{"compound": "amorphous InGaZnO4 generated with a cooling rate of 270 K/ps", "system": "O atom (bonded to 1 Ga and 3 Zn; 2.84 Å from the defect) at an O vacancy holding one H (charge -1; as H on metal; the missing O was bonded to 2 In and 2 Zn; nearest metals Zn at 1.7 Å, Zn at 1.9 Å, In at 2.7 Å, In at 2.7 Å and Ga at 3.2 Å)", "method": "DFT (r2SCAN)", "remark": "not checked against measurements; a learned potential made the glass; metals trap two of the electrons, and in HSE06 such forms are almost never as stable as charge +1; includes a lasting rearrangement of the glass; without the cell's charged background, about 0.2 eV higher per unit of positive charge; with the core hole its sign may differ", "initial-state O 1s binding-energy shift (relative to its element's mean in the defect-free film) [eV]": 0.49, "initial-state O 1s binding-energy shift (relative to the same atom without the defect) [eV]": 0.23}